Computed values

## Li_Zn at the 180° domain wall parallel to (112̄0) in hexagonal wurtzite ZnO, the armchair inversion boundary, charge -1, one defect per 116 Å² of wall
r2SCAN+rVV10 results
shortest Li bond length at the most stable site at the domain wall: 1.91 Å
Bader charge on Li at the lowest-energy domain-wall site: 0.89 e
minimum Li bond length in the lower-energy domain: 1.96 Å
net atomic charge of Li from Bader analysis, preferred domain: 0.89 e